DFT results

A15 AuTi3, W replacing Au, with 6.25% tungsten | HSE06 | density of states within about 0.4 eV of the Fermi level: 0.688 states/eV per atom
IrMoV2 in Fm-3m, No. 225, Zr replacing vanadium, 1-in-16 replacement | BEEF-vdW | density of states within about 0.4 eV of the Fermi level: 1.203 states/eV per atom
LaMgPd in P-62m, No. 189, neutral Mg antisite on the La site, 27-atom supercell | r²SCAN | density of states within about 0.4 eV of the Fermi level: 0.687 states/eV per atom
AlGa2Ir3 in P4/mmm, No. 123, Si replacing Ga, 1-in-8 replacement | r²SCAN (remark: doubtful: the average over energy may be far from the value at the Fermi level itself, and can even change the other way) | density of states within about 0.4 eV of the Fermi level: 0.262 states/eV per atom
CoCr2 in I4/mmm, No. 139, Rh replacing Co, 1-in-9 replacement | r²SCAN | density of states within about 0.4 eV of the Fermi level: 0.832 states/eV per atom
PtSe8Sn2Ti in P1, No. 1, neutral Sn vacancy (site 2 of 2), 24-atom supercell | rev-vdW-DF2 | density of states within about 0.4 eV of the Fermi level: 0.293 states/eV per atom
Ru7CuAl6 in P4/mmm, Cd substituting for Al (site 1 of 3), 16.7% Cd | HISS | density of states within about 0.4 eV of the Fermi level: 0.676 states/eV per atom
Au3Ni2Ti3 in P-62m, No. 189, Hg replacing Au, 1-in-9 replacement | SG4 | density of states within about 0.4 eV of the Fermi level: 0.946 states/eV per atom
fluorite-type In2Pt | r2SCAN+rVV10 | density of states within about 0.4 eV of the Fermi level: 0.362 states/eV per atom
V3AlC2 in P63/mmc, B substituting for C, 1 in 16 | PBEsol | density of states within about 0.4 eV of the Fermi level: 0.487 states/eV per atom
Sb5SeY6 in C2/m, No. 12, neutral interstitial N atom, 36-atom supercell | LDA | density of states within about 0.4 eV of the Fermi level: 0.208 states/eV per atom
Al4La in I4/mmm, No. 139, neutral Al vacancy (4-fold site), 25-atom supercell | r²SCAN | density of states within about 0.4 eV of the Fermi level: 0.443 states/eV per atom
Cu2GaPtSc4 in R-3m, No. 166, W replacing Sc (14-fold site), 1-in-16 replacement | PBEsol | density of states within about 0.4 eV of the Fermi level: 0.699 states/eV per atom
Ga2In6Sr in P4/mmm, No. 123, neutral interstitial H atom, 36-atom supercell | PBEsol | density of states within about 0.4 eV of the Fermi level: 0.418 states/eV per atom
C5Hf2Nb2V in R-3m, No. 166, neutral Hf vacancy, 40-atom supercell | r2SCAN+SOC | density of states within about 0.4 eV of the Fermi level: 0.299 states/eV per atom
Ge6Nb2Ta in C222, No. 21 | HSE06 | density of states within about 0.4 eV of the Fermi level: 0.276 states/eV per atom
In3PdZr12 in P4/mmm, No. 123, Ti replacing Zr (site 3 of 5), with 4.17% titanium | r²SCAN (remark: doubtful: the cells may differ in a second way, such as a distortion that only some of them made, so their differences needn't come from the stated change) | density of states within about 0.4 eV of the Fermi level: 0.957 states/eV per atom
Zn (zinc) in R-3m, No. 166, substitutional Cd impurity (site 1 of 2), with 3.7% cadmium | r²SCAN (remark: doubtful: the result may owe much to the strain of another method's geometry) | density of states within about 0.4 eV of the Fermi level: 0.191 states/eV per atom
BiGaGe2Te5 in R3m, No. 160, neutral Ge antisite on the Bi site, 36-atom supercell | HSE06 (remark: doubtful) | density of states within about 0.4 eV of the Fermi level: 0.236 states/eV per atom
Ni9SbTi2 in P4/mmm, No. 123 | rev-vdW-DF2 | density of states within about 0.4 eV of the Fermi level: 0.483 states/eV per atom
Cu4La3O2P4 in I4/mmm, No. 139, neutral P antisite on the Cu site, 26-atom supercell | PBEsol | density of states within about 0.4 eV of the Fermi level: 0.246 states/eV per atom
Au5Ta in P4/mmm, No. 123 | HSE06 | density of states within about 0.4 eV of the Fermi level: 0.356 states/eV per atom
MgTi2Rh3 in P4/mmm, neutral Rh vacancy (next to 4 Mg, 6 Rh and 4 Ti), 24-atom cell | PBEsol | density of states within about 0.4 eV of the Fermi level: 0.794 states/eV per atom
Pt5Sn2 in P4/mmm, No. 123, Bi replacing Sn (12-fold site), with 25% bismuth | PBEsol | density of states within about 0.4 eV of the Fermi level: 0.370 states/eV per atom